Computed values

HgGeSb2 (I-42d) was studied in GGA-PBEsol, where its elastic constant C33 equals 64.33 GPa, its elastic constant C44 equals 26.85 GPa and its Poisson's ratio (Hill average) equals 0.314.

Ge1 Ni1 Ti1 (P-62m) was studied in HSE, where its elastic constant C33 equals 257.7 GPa, its elastic constant C44 equals 119.0 GPa and its Poisson's ratio (Hill average) equals 0.290.